Task: estimate the DFT (r2SCAN) result for Li₂Al₂SeS₃ [Fmm2, no. 42] (P1 order with 67% unlike pairs).
Answer: energy relative to the C2 order 23.42 meV/atom

Task: estimate the hybrid DFT (HSE06) result for Nb₃GaN [Cmcm, no. 63].
Answer: volume 14.3 Å³/atom

Task: estimate the DFT (PBEsol) result for Sr₂Ag₂MnO₂Se₂ [I4/mmm, no. 139].
Answer: elastic constant C13 50.94 GPa, elastic constant C33 93.00 GPa, elastic constant C44 29.30 GPa, largest spin moment on one atom 3.649 μB, Poisson's ratio (Hill average) 0.290 and longitudinal speed of sound in a polycrystal 4.290 km/s

Q: What does PET-OMat-S (machine-learned potential) give for Co₄Cu₃ [I4/mmm, no. 139]?
A: The elastic constant C44 is 109.5 GPa, the Poisson's ratio (Hill average) is 0.313, the longitudinal speed of sound in a polycrystal is 5.392 km/s, the transverse speed of sound in a polycrystal is 2.812 km/s and the elastic Debye temperature is 417.8 K.

Q: What does HSEsol give for YCr₂AlO₆ [R3, no. 146]?
A: The elastic constant C44 is 120.3 GPa, the largest spin moment on one atom is 2.588 μB, the Poisson's ratio (Hill average) is 0.292, the longitudinal speed of sound in a polycrystal is 8.335 km/s, the transverse speed of sound in a polycrystal is 4.515 km/s and the elastic Debye temperature is 694.5 K.

Task: estimate the TPSS result for perovskite RbCaH₃ (+2.4% biaxial strain in the (001) plane) (remark: doubtful).
Answer: hole mass (harmonic mean over directions) 1.894 m_e

Q: What does DFT (PBEsol) give for TaNi₅ [P4/mmm, no. 123]?
A: The volume is 11.7 Å³/atom.

Task: estimate the hybrid DFT (HSE06) result for Cs₂SeS₂ [Cmc2₁, no. 36] (-1% uniaxial strain along [001]).
Answer: lattice constant a 7.899 Å, lattice constant b 11.19 Å, lattice constant c 8.250 Å, density 3.725 g/cm³, mean distance to the nearest neighbour 2.746 Å and shortest distance from S to its first shell of neighbours 2.214 Å

Task: estimate the SevenNet-l3i5 (machine-learned potential) result for FeTl5Cd [Ama2] (remark: doubtful: it relaxed to a cell whose proportions differ from the given one's by over 8%).
Answer: bulk modulus 23 GPa

Q: What does SOGGA11 give for HfMnIrRh [F4̄3m, no. 216]?
A: The elastic Debye temperature is 266.1 K.

Q: What does DFT (LDA) give for CrPd₈ [I4/mmm, no. 139] (spins ferromagnetic)?
A: The net magnetic moment is 0.25 μB/atom.

Task: estimate the GLLB-SC result for CaPS₃ [R3̄, no. 148].
Answer: mean electron effective mass 0.97 m_e